formula	symmetry	case	method	remark	E_form [eV]
Y5Rh2Pd	Fmmm	neutral Y-on-Rh antisite, 32-atom cell, from the pure elements	HSE06 hybrid DFT	doubtful: it includes the strain energy of another functional's geometry	4.67
Sc2Y3	R-3m	neutral V_{Sc}, Y-rich environment, 35 atoms per supercell	SOGGA11	doubtful: it includes the strain energy of another functional's geometry	1.43
Al3Ni2Ru3Ti2	P4mm	neutral V_{Ni} (next to 8 Al, 4 Ni and 2 Ru), 40-atom cell, μ_i = μ_i(pure element)	r2SCAN meta-GGA	-	1.74
In7PAs4Sb2	R3m	neutral As vacancy (site 3 of 4), 42-atom cell, from the pure elements	DFT (PBEsol)	doubtful: it relaxed to a cell whose proportions differ from the given one's by over 8%	1.87